First-principles data

## alpha-cristobalite silica, +1% biaxial strain parallel to (001), zero out-of-plane strain
Tersoff (force field) results
energy relative to the unstrained cell: 1.167 meV/atom
mean in-plane stress, positive in tension: 1.228 GPa

## CuKCs$_2$F$_6$ (Fm-3m), biaxial ε$_∥$ = -0.8%, (111) plane
DFT-r2SCAN results
net moment: 0.2 μB per atom

## CdCaNaSb (F-43m), in the NaCaCdBi lattice
DFT-HSE06 results
computed band gap: 0.3 eV

## GeSb$_2$Se$_4$ (R-3m), -0.75% [0001] uniaxial strain
TASK results
computed smallest direct gap: 0.616 eV

## sodium tetraiodoaluminate (NaAlI$_4$) (I-4)
mBJ results
computed smallest direct gap: 4.837 eV

## Heusler ZrPd2Al (Fm-3m), +3% biaxial strain in the (001) plane, other dimensions held
EAM (force field) results
energy relative to the unstrained cell: 24.29 meV/atom
mean in-plane stress, positive in tension: 6.363 GPa

## Rh$_2$LuCa (P4/mmm)
r2SCAN+SOC results
remark: doubtful
density of states within about 0.2 eV of the Fermi level: 0.371 states/eV per atom
mean Fermi velocity: 6.737 10⁵ m/s

## ordered Mg$_{0.5}$Zn$_{0.5}$Se (R3m)
SevenNet-l3i5 (machine-learned potential) results
volume: 25 Å³ per atom

## Ta2VGeSi5 (C2)
DFT-r2SCAN results
volume: 14 Å³ per atom

## PdTeBr2 (P21/m)
r2SCAN+D3(BJ) results
density: 6.221 g/cm³
mean distance to the nearest neighbour: 2.674 Å
lattice constant a: 6.824 Å
lattice constant b: 3.881 Å
lattice constant c: 8.507 Å
β of the conventional cell: 111.1 °

## ordered RbGaBr$_{2.5}$Cl$_{0.5}$ (P1)
r2SCAN+D3(BJ)-ATM results
remark: doubtful: it includes the strain energy of another functional's geometry
energy of formation: -1.6 eV per atom

## ordered SnGe$_{1.5}$Si$_{0.5}$N$_4$ (R3m), -0.75% [0001] uniaxial strain
r2SCANh results
computed band gap: 2.8 eV

## cubic perovskite cesium calcium chloride
G0W0+BSE results
binding energy of the lowest direct exciton: 1.370 eV
energy of the lowest bright exciton: 7.384 eV
refractive index at 589 nm with excitons: 1.675
lab value: refractive index 1.603 (at 589 nm)

## MoNbV$_6$ (Amm2)
MACE-MPA-0 (machine-learned potential) results
volume: 14 Å³ per atom

## TiW$_2$Ta$_3$ (P3m1)
EAM (force field) results
bulk modulus: 199 GPa

## ordered GaTa$_{0.5}$Nb$_{0.5}$O$_4$ (P2)
mBEEF results
mean electron mass: 1.13 electron masses

## RhAl (P4/mmm), on the lattice of AgAl
DFT (LDA) results
density of states within about 0.2 eV of the Fermi level: 0.564 states/eV per atom
mean Fermi velocity: 5.797 10⁵ m/s
Drude plasma energy (mean over directions): 6.534 eV
Drude plasma energy (in the basal plane): 5.683 eV
Drude plasma energy (along c): 7.969 eV
resistivity times mean free path, ρλ (mean over directions): 8.600 10⁻¹⁶ Ω m²

## WCdCa$_2$O$_6$ (R3)
DFT-HSE06 results
lowest optical phonon at the zone centre (negative if imaginary): 112.6 cm⁻¹

## La4Ti3O12 (R-3), +2.4% biaxial strain in the (11-20) plane
DFT-r2SCAN results
static permittivity: 93

## In$_3$Rh$_2$ (P-3m1)
vdW-DF-cx results
density of states within about 0.2 eV of the Fermi level: 0.642 states/eV per atom

## In$_4$PdNiCa$_2$ (Amm2)
DFT-PBEsol results
energy of formation: -0.5 eV per atom

## zinc-blende aluminum phosphide
GFN1-xTB (tight binding) results
volume: 22 Å³ per atom

## CaSnS3 (R-3c)
DFT-HSE06 results
density: 3.695 g/cm³
mean distance to the nearest neighbour: 2.585 Å
lattice constant a: 7.000 Å
lattice constant c: 16.20 Å
mean distance from the Ca site to its 3 nearest neighbours: 2.749 Å

## ordered In$_{0.5}$Ga$_{0.5}$As$_{0.25}$Sb$_{0.75}$ (Pmm2), biaxial ε$_∥$ = -1%, (100) plane
SG4 results
volume: 29 Å³ per atom

## Au$_3$Pt$_2$Sr (P6/mmm)
BEEF-vdW results
energy of formation: -0.4 eV per atom

## Ga2Al2PSb3 (Amm2)
PET-OMat-S (machine-learned potential) results
bulk modulus: 51 GPa

## BeKSb (P6$_3$/mmc)
PET-OMat-S (machine-learned potential) results
shear modulus (Hill average): 23.04 GPa
Young's modulus (Hill average): 55.80 GPa
elastic constant C11: 99.82 GPa
elastic constant C12: 26.19 GPa
elastic constant C13: 6.54 GPa
elastic constant C33: 42.85 GPa

## seleninyl fluoride (SeOF$_2$) (P2$_1$/m), external pressure of 1 GPa
rVV10 results
lowest optical phonon at the zone centre (negative if imaginary): 69.79 cm⁻¹

## ordered In$_{0.2}$Ga$_{0.8}$As (Imm2)
DFT (LDA) results
remark: doubtful: it includes the strain energy of another functional's geometry
energy of formation: -0.3 eV per atom

## AlIn$_4$CuTe$_8$ (P-42m)
PET-OMat-S (machine-learned potential) results
energy of formation: -0.3 eV per atom

## ordered LiCdBr$_{0.5}$Cl$_{2.5}$ (P1)
DFT-HSE06 results
energy of formation: -1.5 eV per atom

## Ca3BiBrCl2 (P4/mmm)
GAM results
elastic Debye temperature: 234.1 K